Q: What does PBEsol on HSE06 geometries give for Cr on Ge's site in diamond-cubic Ge (space group Fd-3m) (at the measured lattice, charge -1, spin 3/2, about C3v symmetry, nucleus: Ge with 3 Ge at 2.43 Å and 1 Cr at 2.45 Å, 2.45 Å from the atom with the most spin) (remark: may be spin-contaminated; sensitive to the k-mesh; the isotropic part lacks core polarization)?
A: The ⁷³Ge Fermi contact hyperfine interaction is 12.4 MHz and the anisotropic ⁷³Ge hyperfine coupling constant b (A∥ = a + 2b) is 0.48 MHz.